DFT results

GGA-PBEsol gives the (11-20) surface plane of ordered Ga$_{0.2}$Al$_{0.8}$P$_{0.6}$Sb$_{0.4}$ (space group R3m, rhombohedral) (8.1 Å film) a surface energy of 0.62 J/m².
DFT-LDA gives the (100) surface plane of Fe$_2$Co$_5$ (space group C2/m, monoclinic) (7.9 Å film) (remark: doubtful: it includes the strain energy of another functional's geometry) a surface energy of 3.70 J/m².
PET-OMat-S (machine-learned potential) gives the (110) surface plane of B2 NiMn (space group Pm-3m, cubic) (6.1 Å film) a surface energy of 1.81 J/m².
DFT-LDA gives the (001) surface plane of scheelite-type rubidium pertechnetate (space group I4$_1$/a, tetragonal) (13.1 Å film) (remark: doubtful: it includes the strain energy of another functional's geometry) a surface energy of 0.22 J/m².